First-principles data

Q: What does r2SCAN meta-GGA give for cadmium(II) selenide [P4_2/mnm, no. 136] (+1.2% shear strain between [110] and [001]) (remark: without LO-TO splitting)?
A: The highest optical phonon frequency at Γ is 191 cm^-1.

Q: What does GGA-PBEsol give for delta-Al3Ni2 [P-3m1] (-1% uniaxial strain along [11-20])?
A: The density of electronic states g(E) within roughly 0.2 eV on either side of the Fermi level is 0.259 states/eV per atom, the strain energy E_s is 0.935 meV/atom and the tension-positive uniaxial stress is -2.221 GPa.